Simulation summary

Formula & Symmetry & Functional & CBM effective mass [m0] \\
\hline
Ca4S3Cl2 & C2/m & r²SCAN+rVV10 & 0.62 \\
monoclinic At$_4$PbSn & P2/m & r²SCAN+rVV10 & 0.23 \\
orthorhombic GeHg$_2$O$_4$ & Fddd & r²SCAN & 0.42 \\
monoclinic Cl$_3$Pd & C2/c & r²SCAN & 0.97 \\
KNaPtF6 & P312 & r²SCAN & 13.00 \\
K2NaGdF6 & Fm-3m & r²SCAN & 3.30 \\
monoclinic CuPS$_4$ & C2/c & r²SCAN+rVV10 & 1.60 \\
tetragonal AgAs$_2$In$_3$S$_2$ & P$\bar{4}$m2 & r²SCAN+rVV10 & 0.05 \\